First-principles data

clean Cu(111) surface, inhibitor layer of 1,3-dimethylimidazol-2-ylidene (bound by IMe → C5H7N2* + ½ H2), A = 1.48 nm² per cell; rev-vdW-DF2//r2SCAN+rVV10 (remark: r2SCAN+rVV10 missed its lab check on layers' densities and losses); saturation coverage θ_sat (filled until no sites remain or further molecules gain over 0.8 eV less than the first): 3.4 molecules per nm²
cubic NiAl (nickel monoaluminide) [Pm-3m], under (112)[-1-11] shear, all other stress components relaxed; r²SCAN; length of the most stretched Ni–Ni bond at 38.5% shear strain: 3.561 Å; length of the most stretched Ni–Ni bond at 42% shear strain: 3.607 Å; length of the most stretched Ni–Ni bond at 45.5% shear strain: 3.652 Å; length of the most stretched Ni–Ni bond at 49% shear strain: 3.695 Å; length of the most stretched Ni–Ni bond at 52.5% shear strain: 3.737 Å
gaseous SiMe2Cl, name: chlorodimethylsilicon; ωB97M-V//ωB97X-D3(BJ) (remark: not checked against measurements); vertical ionization energy: 7.71 eV; adiabatic ionization potential: 6.57 eV; vertical electron affinity (VEA): 0.80 eV; anion vertical detachment energy: 2.23 eV
Zn_Si substitutional defect at the (011) twin boundary in C54-type TiSi2, areal solute density 1/1.13 nm⁻², indices referred to a cell with a < b < c; r²SCAN (remark: not checked against measurements; the fracture surfaces are metastable); Rice-Wang change in cleavage work per impurity atom (negative when embrittling), impurity at its minimum-energy site on either cleaved surface: -0.69 eV; change in the Griffith work of interfacial separation due to the solute (most stable site on either fracture surface): -0.10 J/m²; E_seg^FS (substitutional in bulk TiSi2 → lowest-energy site on either fracture surface, negative = bound): -0.88 eV
TiN(100)-supported Cu_6 cluster (bare support), adsorbed without reacting with the surface; PBEsol (remark: the same calculation in r2SCAN+rVV10 missed its lab check; the flat form isn't level); energy of the heaped or upright form less the flat-lying form: -0.55 eV
carbon-doped oxide (SiCOH) with one CH3 for every three Si (amorphous Si30C10O55H30 model), one HCl molecule, min.-energy site, 1 cell, d(center–nearest atom) = 2.44 Å in pristine glass, min. contact d(H···O) = 1.92 Å; r2SCAN on r2SCAN+rVV10 geometries (remark: not checked against measurements; the glass is a bond-switching model); E(host + dissolved gas) − E(host) − E(free gas): -0.24 eV
gas-phase protolysis Ir(MeCp)(cod) + HCOOH → Ir(HCOO)(cod) + MeCpH, MeCpH: 1-methylcyclopentadiene, cod: 1,5-cyclooctadiene; transition-state theory with Eckart tunneling on ωB97M-V//ωB97X-D3(BJ) (remark: this method missed its lab check on rates; part of the path wasn't followed, so the barrier may be higher); log10 of the per-collision reaction probability at 100 °C in the high-pressure limit: -21.9; log10 of the per-collision reaction probability at 200 °C in the high-pressure limit: -18.6; log10 of the per-collision reaction probability at 300 °C in the high-pressure limit: -16.4; log10 of the per-collision reaction probability at 400 °C in the high-pressure limit: -14.8
molecular N2 trapped interstitially in an amorphous In/Ga/Zn oxide, In:Ga:Zn = 1:2:1, charge 0, as an N2 molecule, with N bonded to Zn at 2.36 Å, and N bonded to no metal; r²SCAN (remark: a learned potential made the glass); interatomic distance in the N–N bond: 1.094 Å; highest harmonic wavenumber of the defect with the host atoms frozen: 2382 cm^-1; mean Bader atomic charge QB of the specified N atoms: -0.04 e
amorphous oxide with a metal composition of In:Ga:Zn = 2:2:1, Zn atom (bonded to 5 O; to 4 O without the defect; 3.27 Å from the defect) at interstitial H (charge -1; as H on metal; nearest metals Zn at 1.6 Å, In at 1.9 Å, In at 3.0 Å, Zn at 3.3 Å and Zn at 3.3 Å); r²SCAN (remark: not checked against measurements; a learned potential made the glass; usually not the lowest form at this charge; includes a lasting rearrangement of the glass; without the cell's charged background, about 0.2 eV higher per unit of positive charge; with the core hole its sign may differ); initial-state Zn 1s core-level binding energy shift relative to the Zn average in the defect-free film: -0.49 eV; Zn 1s binding energy shift without final-state effects, relative to the same atom in the absence of the defect: -0.49 eV
cubic Y2O3 [Ia-3], F on O's site next to interstitial H, in its lowest form at each charge; HSE06 (remark: the pair may not be bound; not checked against measurements); (+2/0) charge transition level above the VBM at -1.5% hydrostatic volume change: 3.150 eV; (+2/0) charge transition level above the VBM at +1.5% hydrostatic volume change: 3.164 eV; defect level (+2/0) above Ev with -2% biaxial strain in the (001) plane, in the energetically preferred orientation: 3.154 eV; defect level (+2/0) above Ev with +2% biaxial strain in the (001) plane, in the energetically preferred orientation: 3.138 eV; thermodynamic transition level (+2/0) relative to the valence band maximum, uniaxial stress along [110] giving -1% strain, energetically preferred orientation: 3.159 eV; thermodynamic transition level (+2/0) relative to the valence band maximum, uniaxial stress along [110] giving +1% strain, energetically preferred orientation: 3.154 eV
underdense amorphous InGaZnO4 of density 5.24 g/cm³, H atom (neighbours Zn at 1.68 Å (which has 2 O), In at 1.90 Å (4 O); nearest O at 2.78 and 2.80 Å) at an O vacancy holding one H (charge 0; as H on metal; the missing O was bonded to 1 In and 2 Zn; nearest metals Zn at 1.9 Å, In at 2.4 Å, Zn at 2.9 Å, Ga at 3.1 Å and Ga at 3.4 Å); LAK on r2SCAN geometries (remark: not checked against measurements; a learned potential made the glass; the structure isn't a minimum in HSE06; this form is never the stable one in HSE06); Fermi contact term of the ¹H hyperfine interaction: 44.1 MHz; smallest-magnitude principal value of the ¹H hyperfine tensor: 39.2 MHz; ¹H hyperfine coupling tensor principal component (intermediate in magnitude): 41.3 MHz; ¹H HFCC (largest-magnitude principal component): 51.7 MHz
Te-doped InP (F-43m, 6.25% of P sites substituted, 1.2×10²¹ cm⁻³), periodic dopant array, charge state q = 0, cell fixed to the undoped r2SCAN+rVV10 lattice, no SOC; r²SCAN (remark: the same calculation in HSE06 missed its lab check); calculated electron-induced band gap change in the pristine host (jellium model, equal carrier density): -0.018 eV
single W atom on a pristine 2D GaSe sheet, one monolayer thick and freestanding, transition state for permeation through the layer; r2SCAN+rVV10 (remark: the top is a crossing of two electronic states); distance of the atom from the monolayer mid-plane: 3.78 Å; Bader charge on the W atom: 0.47 e; shortest W–Se interatomic distance: 2.57 Å; shortest W–Ga interatomic distance: 2.59 Å; deformation energy of the sheet: 0.37 eV
Cu(hfac)2 adsorbed on Al-terminated θ-CuAl2(001) precovered with 0.5 hfac per nm², 1.83 nm² cell, hfac: hexafluoroacetylacetonate; rev-vdW-DF2 (remark: an adsorbed state may be short-lived; it may split as it lands); shortest bond from adsorbate Cu to surface Cu: 2.41 Å; nearest surface Al distance from adsorbate Cu: 2.53 Å; nearest surface Al distance from adsorbate O: 1.77 Å; nearest surface Al distance from adsorbate C: 2.10 Å; nearest surface Al distance from adsorbate F: 2.22 Å; d_max(Cu-O) within the adsorbate: 2.22 Å
reaction Ir(acac)(CO)2(g) → Ir(s) + 2 CH2CO(g) + 1/2 C2H2(g) + 2 CO(g) + H2(g), acac: acetylacetonate; ωB97M-V with measured sublimation enthalpies (remark: this method missed its lab check); reaction enthalpy at 298 K: 4.63 eV
gaseous Mo(NMe2)3⁺, triplet, cation of: tris(dimethylamido)molybdenum; PBE0-D3(BJ)//ωB97X-D3(BJ) (remark: a ground state's spin is unsure); electronic energy difference (singlet minus triplet): 0.26 eV
Σ11 (110) twist grain boundary in fcc Al; r²SCAN (remark: not checked against measurements; the cut leaves faces that lie above the crystal's plain ones); work of separation (W_sep): 1.68 J/m²
Si0.5Ge0.5(100) with every Si–Ge dimer saturated by OH (on Si) and H (on Ge), adjacent dimers in a row oppositely oriented, C atom (in C3H9Si; bonded to 3 H and Si; one of 3 alike) of the adsorbed product of the step O-H* + SiMe3(NMe2) → O-SiMe3* + HNMe2, adsorbate coverage of 0.82 per nm²; HSE06 ΔSCF on r2SCAN+rVV10 geometries (remark: its lab check passed, but had no case like this; one random arrangement of the alloy; the product may have lower forms); C 1s XPS peak position on a binding-energy scale zeroed at the adsorbate-free surface's vacuum level and calibrated with one measured line: 288.73 eV
Pca2_1 Hf0.5Zr0.5O2:(Y,Ti) with 6.25% Y and 3.12% Ti on the cation sublattice and 1.56% charge-compensating V_O on the O sublattice, unstressed, a single quasi-random Zr15Hf14Y2TiO63 supercell, uniform P reversal in which polar and spacer layers trade places; LDA (remark: not checked against measurements); ferroelectric switching barrier: 28.7 meV per formula unit; end-point energy difference of the switching path (final minus initial) at fixed dopant arrangement: 10.1 meV per formula unit; spontaneous polarisation along c, taken as half the switched charge: 50.7 μC/cm²
gaseous PH(iPr)⁺, singlet, rearranged, cation of: hydrido(isopropyl)phosphorus; ωB97X-D3(BJ); charge on the P atom from Hirshfeld population analysis (HPA): 0.42 e
alpha-quartz silicon dioxide [P3221], oxygen self-interstitial next to a hydrogen interstitial defect (O_i–H_i), ground-state configuration in each charge state; r²SCAN (remark: not checked against measurements); ΔV_rel (q = -1, EF = EV): 22.6 Å^3; relaxation volume in charge state -1 with the Fermi level at the conduction band minimum: 7.6 Å^3; linear strain dependence of the formation energy under in-plane biaxial tension on (001), defect charge -1, Fermi level pinned at the valence band edge: -90 meV/%; dE_f/dε for uniaxial stress ∥ [100] (ε > 0 in tension, q = -1, EF = E_VBM, min. over orientations): -51 meV/%; formation energy change per unit tensile strain under [100] uniaxial stress, highest value over orientations, q = -1, EF at the valence band maximum: -12 meV/%
gas-phase BCl2⁺ production via e⁻ + BCl2(OH2) → BCl2⁺ + H2O + 2e⁻; B2GP-PLYP-D3(BJ)//ωB97X-D3(BJ) (remark: not checked against measurements); Eth (thermochemical, 0 K): 7.57 eV
the gas-phase reaction SiF3(OCH2CF3) → SiF3 + OCH2CF3; ωB97M(2)//PBE0-D3(BJ) (remark: not checked against measurements); reaction enthalpy for bond cleavage at 298 K: 522.0 kJ/mol
5-layer stack of BN in Ab Bc Ca Ac Cb stacking, stacking written from the bottom layer up, anion sites capitalized; optB86b-vdW (remark: not checked against measurements); interplanar spacing across the van der Waals gap between layers 1 and 2 from the bottom: 3.258 Å; interplanar spacing across the van der Waals gap between layers 2 and 3 from the bottom: 3.251 Å; interplanar spacing across the van der Waals gap between layers 3 and 4 from the bottom: 3.263 Å; interplanar spacing across the van der Waals gap between layers 4 and 5 from the bottom: 3.255 Å
amorphous GaZnO_x (Ga/Zn = 1/1), Ga atom (neighbours O at 1.80, 1.83, 1.85 and 1.86 Å; nearest metal Zn at 2.89 Å), undefected host, quenched structure no. 1; LAK ΔSCF on r2SCAN geometries (remark: not checked against measurements; a learned potential made the glass); Ga 2p XPS binding energy shift vs. the mean over Ga atoms in the defect-free film: -0.40 eV
the reaction CH3CCHCCH2* → CH2CCHCCH2* + H* on Si-terminated PtSi(011) (axes b < a < c); rev-vdW-DF2 (remark: this method missed its lab check); forward barrier Ea,fwd, referenced to the adsorbed reactant: 1.64 eV
one Ir atom on free-standing monolayer 1H-MoS2 with a vacancy of one Mo and all its six S neighbours, where it lands; r2SCAN+rVV10; Bader charge on the Ir atom: -0.78 e; Hirshfeld spin moment of Ir: 0.02 Bohr magnetons; net spin magnetization: 1 Bohr magnetons; shortest Ir–Mo interatomic distance: 2.43 Å
amorphous oxide with a metal composition of In:Ga:Zn = 5:1:3, O atom (neighbours In at 2.03 Å (which has 6 O), In at 2.08 Å (6 O), Zn at 2.11 Å (5 O), In at 2.27 Å (6 O)), melt-quench model no. 2, without defects, 1 eV smearing, energy calibration from the experimental ZnO peak position; LAK with a full core hole on r2SCAN geometries (remark: such values missed their lab check; a learned potential made the glass); O K-edge XANES onset energy at σ = 0.25 Mb: 531.50 eV; O K-edge XAS centroid (528–548 eV): 538.50 eV; 1st peak energy in O K-XANES (of 4 peaks): 533.2 eV; O K-edge NEXAFS peak energy (2nd peak out of 4): 535.8 eV; O K-edge XANES peak position (peak 3 of 4): 539.6 eV; O K-edge XANES peak energy (peak 4 of 4): 542.4 eV
amorphous InZnO_x (In/Zn = 2/1), H atom (of a hydroxyl; nearest O at 0.982 and 1.80 Å; its O has Zn at 2.02 Å (which has 4 O), Zn at 2.13 Å (5 O), In at 2.24 Å (6 O)) at interstitial H (charge +1; as a hydroxyl; nearest metals Zn at 2.3 Å, In at 2.6 Å, In at 2.6 Å, Zn at 2.6 Å and In at 2.9 Å); r²SCAN (remark: such values missed their lab check, which had only other elements; a learned potential made the glass); NQCC C_Q for ²H: 0.241 MHz; asymmetry parameter of the nuclear quadrupole interaction: 0.04
NH2 adsorbed on bare β-Mo2N(001), coverage 0.69 per nm², intact; rev-vdW-DF2 (remark: the surface is metastable, as it has a lower form); minimum N-Mo distance between adsorbate N and surface Mo: 2.20 Å
silicon-I, silicon vacancy next to a sulfur substitutional (VSi–SSi), charge -1, spin 1/2, about Cs symmetry, nucleus: Si with 4 Si at 2.36 to 2.37 Å, 4.06 Å from the atom with the most spin, mean of 2 alike; HSE06 (remark: sensitive to the k-mesh; rough, as it's sensitive to the k-mesh; the isotropic part lacks core polarization); eigenvalue of A(²⁹Si) closest to zero: -14.4 MHz; ²⁹Si A-tensor principal component of second-largest magnitude: -14.8 MHz; ²⁹Si principal hyperfine coupling constant of largest magnitude: -21.1 MHz
β-silicon nitride, yttrium on the silicon site (YSi), charge -2, spin 1/2, about Cs symmetry, nucleus: N with 2 Si at 1.62 to 1.65 Å and 1 Y at 2.11 Å, 2.11 Å from the atom with the most spin, mean of 2 alike; r2SCAN on HSE06 geometries (remark: this charge is never the stable one; in a test radical the isotropic part was over 25% off the all-electron value); ¹⁴N Fermi contact hyperfine constant: 11.6 MHz; nitrogen-14 anisotropic hyperfine parameter (A∥ − a)/2: 1.10 MHz